Calculated properties

crystal & system & functional & remark & result \\
\hline
a-SiO2 (4.1 OH/nm²) & F atom (bonded to Si of the surface; accepting an H bond from O) of reacted XeF2 (split into FXe (on O) and F (on Si)), 0.69 nm⁻² coverage & HSE06 ΔSCF on r²SCAN+rVV10 geometries & not checked against measurements; one small patch, and a learned potential made the glass; the surface is metastable, as it has a lower form; other products may be lower & core-level F 1s binding-energy shift (relative to F bonded to Xe in gaseous XeF2) 1.79 eV \\
sapphire (Al2O3) & complex formed by F incorporated on the O sublattice and Cl incorporated on the O sublattice, charge 0, atom: F with 2 Al at 1.75 to 1.88 Å and 2 O at 2.28 Å, part of the defect & r²SCAN ΔSCF & such values missed their lab check, which had only other elements & core-level F 1s binding-energy shift (relative to F on O's site at charge +1) -2.80 eV; initial-state part of the F 1s shift (relative to F on O's site at charge +1) -2.70 eV; final-state (screening) part of the F 1s shift (relative to F on O's site at charge +1) -0.10 eV \\
hydroxylated (-111) surface of monoclinic HfO2 with 2.3 terminal and 2.3 bridging OH groups per nm² & F atom (bonded to S; one of 5 alike) of intact adsorbed SF6, 0.76 nm⁻² coverage & r²SCAN ΔSCF on r²SCAN+rVV10 geometries & not checked against measurements; less sure, as electrons probably drifted into a level that the hole pulls down & core-level F 1s binding-energy shift (relative to F bonded to S in gaseous SF6) -0.91 eV; final-state (screening) part of the F 1s shift (relative to F bonded to S in gaseous SF6) -1.29 eV \\
O-covered Mo(110) (0.50 ML, threefold sites, 2×1) & F atom (in F5W; bonded to W; one of 3 alike) of the adsorbed product of the step WF6 → WF5* + F*, 0.89 nm⁻² coverage & PBEsol ΔSCF on r²SCAN+rVV10 geometries & not checked against measurements; the product may have lower forms & core-level F 1s binding-energy shift (relative to F bonded to W in gaseous WF6, after adding the adsorbate-free surface's work function) -3.97 eV \\
Ru(0001)-(2×2) with 0.25 ML of O in hcp sites & F atom (in a molecule with no bond to the surface; bonded to Cl; F-Cl 1.67 Å) of intact adsorbed ClF3, 0.99 nm⁻² coverage & PBEsol ΔSCF on r²SCAN+rVV10 geometries & not checked against measurements; partly dissociated, with a bond stretched by over 18%; at best metastable, as a reacted form is lower; a charge-transfer final state, so the main line may lie higher & core-level F 1s binding-energy shift (relative to F bonded to Cl in gaseous ClF3, 1.71 Å from its heavy neighbour, after adding the adsorbate-free surface's work function) -3.45 eV \\
H-terminated Si(100)-(2×1) (one H per dimer atom) & F atom (in C2HF3O2; bonded to C; one of 3 alike) of reacted CF3COOH (inserted into a surface Si-Si bond), 0.85 nm⁻² coverage & HSE06 ΔSCF on r²SCAN+rVV10 geometries & not checked against measurements; other products may be lower & core-level F 1s binding-energy shift (relative to F bonded to C in gaseous CF3COOH) -1.93 eV \\
amorphous Si3N4 with 4.3 NH2 and 4.3 NH per nm² & F atom (bonded to Si; F-Si 1.60 Å; one of 3 alike) of intact adsorbed SiF4, coverage 0.86 per nm² & r²SCAN ΔSCF on r²SCAN+rVV10 geometries & not checked against measurements; one small patch, and a learned potential made the glass; the surface is metastable, as it has a lower form; at best metastable, as a reacted form is lower & core-level F 1s binding-energy shift (relative to F bonded to Si in gaseous SiF4) -4.03 eV; initial-state part of the F 1s shift (relative to F bonded to Si in gaseous SiF4) -2.10 eV; final-state (screening) part of the F 1s shift (relative to F bonded to Si in gaseous SiF4) -1.93 eV \\
bare (100) face of TiN & F atom (bonded to Ti of the surface; one of 2 alike) of reacted XeF2 (split into Xe (on Ti) and 2 × F (on Ti)), 0.86 nm⁻² coverage & RPBE ΔSCF on r²SCAN+rVV10 geometries & not checked against measurements; other products may be lower & core-level F 1s binding-energy shift (relative to F bonded to Xe in gaseous XeF2, after adding the adsorbate-free surface's work function) -4.73 eV \\
clean C54 TiSi2(001) surface & F atom (in F4W; bonded to W, and to Ti of the surface; one of 2 alike) of reacted WF6 (split into F4W (on Si and Ti), F (on Si and Ti) and F (on Ti)), 0.64 nm⁻² coverage & PBEsol ΔSCF on r²SCAN+rVV10 geometries & not checked against measurements; the thin slab distorts; the surface is metastable, as it has a lower form; other products may be lower & core-level F 1s binding-energy shift (relative to F bonded to W in gaseous WF6, after adding the adsorbate-free surface's work function) -4.14 eV \\
bare a-InGaZnO4 & F atom (bonded to 2 Zn of the surface) of reacted F2 (split into F (on Ga and Zn) and F (on Zn)), 0.86 nm⁻² coverage & r²SCAN ΔSCF on r²SCAN+rVV10 geometries & not checked against measurements; one small patch, and a learned potential made the glass; other products may be lower & core-level F 1s binding-energy shift (relative to F bonded to F in gaseous F2) -6.55 eV; initial-state part of the F 1s shift (relative to F bonded to F in gaseous F2) -3.35 eV; final-state (screening) part of the F 1s shift (relative to F bonded to F in gaseous F2) -3.20 eV \\